Calculated properties

We ran r2SCAN on La,Ta-codoped polar orthorhombic ZrO$_2$ (Pca2₁) with 12.5% La and 12.5% Ta on the cation sites (σ = 0, Zr$_{24}$La$_4$Ta$_4$O$_{64}$ SQS (one configuration), monodomain, direction 1 = longest axis, direction 3 = +P defined from the fluorite structure) (remark: not checked against measurements; the polar phase is strongly distorted; uncertain, as one strain is very soft; functionals disagree widely) and found that its d$_{33}$ is -10.9 pm/V.

When the initial uptake of HfCl4 after the inhibitor (dimethylamino)trimethylsilane (100 Pa; a full layer wherever it stays) on bare C54-TiSi2(001) versus amorphous SiO2 with 4.1 OH per nm² (precursor at 10 Pa) is calculated with transition-state theory on rev-vdW-DF2//r2SCAN+rVV10 (no better than guessing on published processes) (remark: this method missed its lab check on sticking probabilities; first steps on ideal surfaces, not a film's selectivity; one patch of a glass that a learned potential made; the slab has a lower form; this approach missed its lab check on selectivity; uptake on SiO2 may be too high; uptake on TiSi2(001) is rough), the log10 of the uptake rate on TiSi$_2$(001) over that on SiO$_2$ at 150 °C is 16.4 and the log10 of the uptake rate on TiSi$_2$(001) over that on SiO$_2$ at 250 °C is 14.3.

We ran r2SCAN+rVV10 with PBEsol's Born charges and ε∞ on Al/F co-substituted rutile TiO$_2$ (1 Ti-site Al and 1 O-site F per 8 f.u.) (most energetically favorable configuration examined, (001) film with -2% biaxial misfit strain, symmetry Cm, ideal rutile parent-cell axes a ≤ b, constant-strain monodomain response at 0 K) (remark: this method missed its lab check; undoped rutile TiO2 comes out much too soft) and found that its relative permittivity normal to the film between −1 and +1 MV/cm is 95.0, its field-induced polarization perpendicular to the film at 1 MV/cm, for the stiffer field polarity is 8.04 μC/cm2 and its stored energy density at an out-of-plane field of 1 MV/cm in the stiffer direction is 3.92 J/cm³.

When dissociation of adsorbed SiH$_3$OCH$_3$ into SiH$_2$OCH$_3$* and H* on Si-terminated TaSi$_2$(10-12) is calculated with harmonic transition-state theory on rev-vdW-DF2 (remark: this method missed its lab check on barriers), the lg(k$_{fwd}$/s⁻¹) at 200 °C is 11.6, the lg(k$_{fwd}$/s⁻¹) at 300 °C is 11.7, the lg(k$_{fwd}$/s⁻¹) at 400 °C is 11.8 and the log10 of the reaction probability per gas-surface collision at 300 °C is 0.0.

We ran ωB97M-V without VV10//ωB97X-D3(BJ) on gaseous OAc (name: the neutral radical of the acetato ligand) and found that its molecular dipole moment is 3.38 D.

When the etch step (*O)3Hf(OH) + HF(g) → (*O)3HfF + H2O(g) (HF replacing OH; Hf in place of the reacting Si atom) on α-cristobalite SiO$_2$(101) slab terminated by 4.9 single Si–OH groups per nm² of surface (periodic slab with a lateral area of 1.63 nm²) is calculated with HSE06-D3(BJ)//r2SCAN+rVV10 (remark: not checked against measurements; a lower adsorbed state, with the proton already passed, may exist), the reactant adsorption energy (negative if bound) is -0.64 eV.

When non-resonant production of the Co⁺/I⁻ ion pair by electron impact on gaseous CoI is calculated with B2GP-PLYP-D3(BJ)//ωB97X-D3(BJ) (remark: not checked against measurements), the thermochemical reaction threshold ΔE(0 K) is 7.34 eV.

We ran rev-vdW-DF2 with HSE06 band edges on a chlorine atom occupying an oxygen lattice site in C-type O$_3$Sc$_2$ (chemical potentials referenced to the elemental phases) (remark: not converged with the cell's size; not checked against measurements) and found that its formation energy ΔE$_f$ with the Fermi level at the center of the bandgap is 3.30 eV and its equilibrium charge state for a mid-gap Fermi level is 1 e.

We ran r2SCAN ΔSCF on a Zn atom (with a share of the trapped electrons; neighbours O at 1.97, 1.97 and 2.01 Å; nearest metal Zn at 2.51 Å; 5.08 Å from the defect) at an O vacancy holding one H (charge -1; as H on metal; the missing O was bonded to 4 Zn; nearest metals Zn at 1.8 Å, Zn at 1.8 Å, Zn at 2.2 Å, Zn at 2.7 Å and Zn at 3.3 Å) in amorphous gallium zinc oxide with an atomic Ga:Zn ratio of 1:5 (remark: not checked against measurements; a learned potential made the glass; metals trap two of the electrons, and in HSE06 such forms are almost never as stable as charge +1; without the cell's charged background, about 0.2 eV higher per unit of positive charge) and found that its E$_B$(Zn 2p) − ⟨E$_B$(Zn 2p, defect-free film)⟩ is -0.49 eV.

We ran HSE06 (relaxed in HSE06) on F_O in amorphous In-Ga-Zn-O (In:Ga:Zn = 2:3:1) (replacing O that had bonds to Ga (1.91 Å), Zn (1.95 and 1.98 Å) and In (2.20 Å), n-type limit (E$_F$ at CBM), ½F$_2$ and ½O$_2$ reservoirs) (remark: a learned potential made the glass; not checked against measurements; one site in one model; the ion has left its site, so it's more like an interstitial near a neutral vacancy) and found that its formation energy of the defect in the -1 charge state is 0.55 eV.

When Rh(C2H4)2Cp adsorbed on Rh(111) is calculated with rev-vdW-DF2, the ZPE change on adsorption is -0.07 eV, the net charge of the adsorbed species by Bader analysis is 0.10 e, the work function change upon adsorption at one adsorbate per 1.57 nm² is -1.12 eV and the highest harmonic wavenumber of the adsorbate is 3113 cm⁻¹.

We ran PBE0-D3(BJ) on the gas-phase reaction Sn(iPr)(NMe2)3 → SnH(iPr)(NMe2)2 + MeN=CH2 (remark: not checked against measurements) and found that its ΔH^‡(298 K), single step is 228.3 kJ/mol and its ΔS^‡ for one step at 298 K, 1 bar is -8 J/(mol K).

When bis(ethylcyclopentadienyl)ruthenium adsorbed on a full inhibitor layer of CF3COOH (bound by CF3COOH → C2O2F3* + ½ H2; 6.1 per nm²) on bare Cu(111) slab (lateral cell area: 1.48 nm²) is calculated with rev-vdW-DF2//r2SCAN+rVV10 (remark: not checked against measurements; the adsorbed precursor is ionized, so this holds only at about one per cell), the molecular adsorption energy (negative if bound) is -0.87 eV.

We ran HSE06 on r2SCAN+rVV10 geometries on monoclinic P21/c Hf$_{0.5}$Zr$_{0.5}$O$_2$ (zero stress, one Hf$_{16}$Zr$_{16}$O$_{64}$ special quasirandom structure (SQS)) (remark: not checked against measurements) and found that its HOMO energy relative to the polar Pca2_1 phase, anion-aligned is 0.02 eV and its conduction-band-minimum shift from the polar Pca21 phase's value, anion-aligned is -0.31 eV.

When P21/c HfO$_2$ with 18.8% of the cations replaced by Sm, charge-balanced by O vacancies at 4.69% site concentration (zero stress, one Hf$_{26}$Sm$_6$O$_{61}$ special quasirandom structure (SQS)) is calculated with LDA (remark: not checked against measurements; the polar phase is strongly distorted), the relative energy with respect to the ferroelectric Pca2_1 phase is 9.3 meV per formula unit.

We ran HSE06 on r2SCAN geometries on an H atom (neighbours Zn at 1.63 Å (which has 3 O), In at 2.09 Å (5 O), In at 2.44 Å (5 O); nearest O at 2.63 and 2.75 Å) at an O vacancy holding one H (charge +1; as H on metal; the missing O was bonded to 3 In and 1 Zn; nearest metals Zn at 1.8 Å, In at 2.2 Å, In at 2.3 Å, In at 2.5 Å and Zn at 3.0 Å) in amorphous InGaZnO4 (remark: such values missed their lab check, which had only other elements; a learned potential made the glass) and found that its C_Q(²H) is 0.054 MHz and its quadrupole asymmetry parameter η is 0.45.